First-principles data

Compound  Space group  Theory  Remark  Total magnetic moment per atom [μ_B/atom]
Pd$_{6}$SiSb$_{2}$  P$\bar{6}$2m, #189  DFT (r2SCAN)  -  0.00
ZrNBr (zirconium nitride bromide)  R$\bar{3}$m, #166  r²SCAN+D4  -  0.00
CsSnCl$_{3}$ (cesium tin trichloride)  Pnma, #62  r²SCAN+rVV10  -  0.00
tetragonal CRe2Si2Th  P4/mmm, tetragonal  DFT (r2SCAN)  -  0.00
CsLaPt$_{4}$  P3m1, #156  r²SCAN+rVV10  -  0.00
NaHf4Tc3Au2  P4/mmm  DFT (r2SCAN)  -  0.00
Ba$_{3}$BiAlO$_{3}$  P2$_{1}$/m, #11  r²SCAN+rVV10  -  0.00
AgHg  P-3m1  DFT (r2SCAN)  -  0.00
Ba$_{2}$IrGa  P2$_{1}$/m, #11  DFT (r2SCAN)  -  0.00
bcc vanadium  -  DFT (r2SCAN)  -  0.00
Na2CdS2  Ibam  DFT (r2SCAN)  -  0.00
ThMg  Pm$\bar{3}$m, #221  DFT (r2SCAN)  -  0.00
BaLa$_{2}$Al$_{2}$Si$_{2}$  Imm2, #44  DFT (r2SCAN)  -  0.00
NbNiGe  Pnma  DFT (r2SCAN)  -  0.00
CsPt$_{2}$Si  R$\bar{3}$m, #166  DFT-PBE  -  0.00
LaPdAs  P63/mmc  r²SCAN+rVV10  -  0.00
NaPdH  P4/mmm, #123  DFT (r2SCAN)  -  0.00
La$_{4}$In  I4/m, #87  r²SCAN+rVV10  -  0.00
TlGaF4  Pnma  r²SCAN+rVV10  -  0.00
SmCo2Si2  I4/mmm  DFT (r2SCAN)  4f moments left out  0.00
CsBr$_{2}$F  P4mm, #99  DFT (r2SCAN)  -  0.00
InRh$_{5}$V$_{6}$O$_{24}$  C2/m, #12  DFT (LDA)  -  0.00
CoPt$_{4}$CuAl$_{2}$  P4/mmm, #123  DFT (r2SCAN)  -  0.00
La$_{2}$SbO$_{2}$  I4/mmm, #139  DFT (r2SCAN)  -  0.00